DFT results

amorphous In-Zn oxide (In:Zn = 1:1), O atom (bonded to 4 In at 2.11 to 2.46 Å), defect-free, quenched sample 3
functional: LAK on r²SCAN geometries
remark: such values missed their lab check; a learned potential made the glass
¹⁷O quadrupole coupling C_Q (eQV_zz/h): 2.51 MHz

heavily bismuth-doped SiGe (F-43m, 1.5×10²¹ dopant atoms/cm³ on 6.25% of the silicon sites), ordered alloy, periodically repeated neutral dopants, lattice constants fixed at the undoped r2SCAN values, no SOC
functional: TASK on r²SCAN geometries
remark: the same calculation in HSE06 missed its lab check; the sampled k-points may miss some valleys
optical effective mass m*_opt of the dopant-free host with as many extra electrons and a uniform neutralizing background: 0.380 mₑ
Drude plasma frequency of the pristine host with the same electron concentration and a uniform compensating background: 2.31 eV

the gas-phase reaction Zr(N(CH3)2)4 + Si(OH)(NH2)3 → Zr(OSi(NH2)3)(N(CH3)2)3 + HN(CH3)2, second reactant: a molecular model of a silanol on nitride; surface modeled: silicon nitride
functional: ωB97X-D3(BJ)
length of the new hydrogen–nitrogen bond in the second reaction product: 1.01 Å
BO_Mayer(H–N) of the new bond in product 2: 0.98

atom of silicon replacing aluminum at the coincidence interface joining the (111) face of Al3Sc to the (0001) face of ruthenium, Γ = 1/0.87 atoms/nm², 3:13 interface supercell, twisted by 16.1°, Ru lattice strained 2.7% and 2.7%
functional: PBEsol
remark: the same calculation in r2SCAN missed its lab check; an idealized interface, with no sites tried inside the Ru; the conductor would break within itself first
free-surface minus interface segregation energy per solute atom (Rice-Wang, negative = embrittling), with the solute on the Al3Sc fracture surface: -0.14 eV

NH2/NH-terminated amorphous Si3N4 (4.3 NH2/nm², 4.3 NH/nm²), reaction MeSH → SMe* + H* (by S-H scission, opening one of the surface's Si-N bonds; MeSH = methanethiol), lateral cell area 1.16 nm², under 10 Pa of gas
functional: transition-state theory on rev-vdW-DF2//r²SCAN+rVV10
remark: this method missed its lab check on sticking probabilities; its edge-sharing tetrahedra may be unusually reactive; one patch of a glass that a learned potential made; the slab has a lower form; with estimated vibrations
Arrhenius E_a of the reaction from the adsorbed state at 250 °C: 0.62 eV
log10(k/s⁻¹) from the adsorbed state at 250 °C: 7.2
log k_b (base 10, backward reaction, s⁻¹) at 250 °C: 8.3
log10 of the forward rate per site in s⁻¹ at 250 °C, ignoring the reverse reaction: 0.4

AlH3Cl* dissociation to AlH3* + Cl* at the (111) surface of copper
functional: r²SCAN+rVV10//rev-vdW-DF2
remark: the same calculation in rev-vdW-DF2 missed its lab check
barrier height from the adsorbed reactant to the transition state: 0.57 eV

As in place of one Ti atom 4.2 Å below the TiN(100) surface
functional: rev-vdW-DF2
z(As) − z(top atoms of clean surface): -4.33 Å
off-centre displacement of the arsenic atom: 0.08 Å
shortest As–N distance: 2.03 Å
Bader effective charge of As: 1.51 e
maximum host-atom displacement: 0.08 Å

cation-codoped polar orthorhombic ZrO2 containing La (6.25% of cation sites) and Mo (3.12% of cation sites), σ = 0, Zr29La2MoO64 SQS (one configuration), monodomain, direction 1 = longest axis, direction 3 = +P defined from the fluorite structure
functional: LDA
remark: not checked against measurements
stiffness tensor element c11: 355 GPa
stiffness tensor element c22: 373 GPa
stiffness tensor element c33: 348 GPa
stiffness tensor element c23: 131 GPa
stiffness tensor element c13: 119 GPa
stiffness tensor element c12: 151 GPa